Calculations on the etch step (*O)SiF3 + HF(g) → *OH + SiF4(g) (HF breaking the last Si-O back bond; once the site has reacted with 2 HF) on amorphous SiO2 with 4.1 OH per nm² (at a site where one Si atom starts bonded to F at 1.56, F at 1.57, F at 1.57, O at 1.60 Å, 1.45 nm² cell) with transition-state theory on ωB97M-V//r²SCAN+rVV10 (remark: r2SCAN+rVV10 missed its lab check on barriers; a lower path may exist; one patch of a glass that a learned potential made; one site of one small amorphous model; the surface is metastable, as it has a lower form) yield a log10 of the rate of crossing the barrier in s⁻¹ (from the gas at 1 Torr, per free site, 25 °C) of -11.4, a log10 of the rate of crossing the barrier in s⁻¹ (from the gas at 1 Torr, per free site, 250 °C) of -5.5, a log10 of the rate of crossing the barrier in s⁻¹ (from the gas at 1 Torr, per free site, 600 °C) of -2.3, a log10 of the rate constant of crossing the barrier in s⁻¹ (from the adsorbed state, 25 °C) of -8.0, a log10 of the rate constant of crossing the barrier in s⁻¹ (from the adsorbed state, 250 °C) of 0.7 and a log10 of the rate constant of crossing the barrier in s⁻¹ (from the adsorbed state, 600 °C) of 5.3. With transition-state theory on RPBE//r²SCAN+rVV10, we obtain for the reaction SiHCl3(g) → SiCl3* + H* (dissociative adsorption) at the two atoms of the upper terrace's last dimer (bare Si and bare Si) on otherwise H-covered Si(001)-2×1 with rebonded SB steps (4.73 nm² cell) (remark: r2SCAN+rVV10 missed its lab check on barriers) a log10 of the rate of crossing the barrier in s⁻¹ (from the gas at 1 Torr, per free site, 400 °C) of -3.4, a log10 of the rate of crossing the barrier in s⁻¹ (from the gas at 1 Torr, per free site, 600 °C) of -2.3, a log10 of the rate of crossing the barrier in s⁻¹ (from the gas at 1 Torr, per free site, 800 °C) of -1.6 and a log10 of the rate of crossing the barrier in s⁻¹ (from the gas at 1 Torr, per free site, 1000 °C) of -1.0.